{"compound": "(001) V11Pt surface", "space_group": "Immm, #71", "system": "thickness t = 12.4 Å", "method": "DFT (r2SCAN)", "E_surf [J/m2]": 3.06}
{"compound": "(110) La3ZnIn2 surface", "space_group": "P4/mmm, #123", "system": "thickness t = 8.0 Å", "method": "DFT-PBEsol", "E_surf [J/m2]": 0.90}
{"compound": "(001) Au4Cu4Ge surface", "space_group": "I4/mmm, #139", "system": "thickness t = 3.8 Å", "method": "HISS", "remark": "doubtful: it includes the strain energy of another functional's geometry", "E_surf [J/m2]": 1.14}
{"compound": "(100) Cu2SiTe3 surface", "space_group": "Imm2, #44", "system": "thickness t = 8.4 Å", "method": "SevenNet-l3i5 (machine-learned potential)", "E_surf [J/m2]": 0.18}
{"compound": "(110) TiIrCoSi surface", "space_group": "F-43m, #216", "system": "thickness t = 6.3 Å", "method": "DFT (LDA)", "remark": "not the ground state; doubtful: it includes the strain energy of another functional's geometry", "E_surf [J/m2]": 1.89}
{"compound": "(100) Zr2Ta3Ge4 surface", "space_group": "P2_1/c, #14", "system": "thickness t = 13.0 Å", "method": "DFT-PBEsol", "E_surf [J/m2]": 1.86}
{"compound": "(001) LaRhIn2 surface", "space_group": "Cmcm, #63", "system": "thickness t = 15.8 Å", "method": "hybrid DFT (HSE06)", "remark": "doubtful: it includes the strain energy of another functional's geometry", "E_surf [J/m2]": 1.20}
{"compound": "(010) HfCo6Ga5 surface", "space_group": "Cmmm, #65", "system": "thickness t = 18.3 Å", "method": "hybrid DFT (HSE06)", "remark": "doubtful: it includes the strain energy of another functional's geometry", "E_surf [J/m2]": 0.71}